{"formula": "CaMo(BO3)2", "sg": "#15", "xc": "r2SCAN+U", "B/G": 2.48, "longitudinal speed of sound [km s⁻¹]": 6.97, "transverse acoustic velocity [km s⁻¹]": 3.57, "mean sound speed [km s⁻¹]": 4.00, "Debye temperature [K]": 534, "theoretical minimum κL [W m⁻¹ K⁻¹]": 1.6}
{"formula": "Ta3Te4", "sg": "#12", "xc": "r²SCAN", "remark": "metallic, and in good metals electrons carry most of the heat", "B/G": 1.60, "longitudinal speed of sound [km s⁻¹]": 3.65, "transverse acoustic velocity [km s⁻¹]": 2.13, "mean sound speed [km s⁻¹]": 2.36, "Debye temperature [K]": 243, "theoretical minimum κL [W m⁻¹ K⁻¹]": 0.53}
{"formula": "Y4Ni10Ga21", "sg": "#12", "xc": "r²SCAN", "remark": "metallic, and in good metals electrons carry most of the heat", "B/G": 1.80, "longitudinal speed of sound [km s⁻¹]": 5.20, "transverse acoustic velocity [km s⁻¹]": 2.94, "mean sound speed [km s⁻¹]": 3.27, "Debye temperature [K]": 394, "theoretical minimum κL [W m⁻¹ K⁻¹]": 1.0}
{"formula": "YZr", "sg": "#57", "xc": "r²SCAN", "remark": "metallic, and in good metals electrons carry most of the heat", "B/G": 1.92, "longitudinal speed of sound [km s⁻¹]": 4.18, "transverse acoustic velocity [km s⁻¹]": 2.32, "mean sound speed [km s⁻¹]": 2.58, "Debye temperature [K]": 252, "theoretical minimum κL [W m⁻¹ K⁻¹]": 0.53}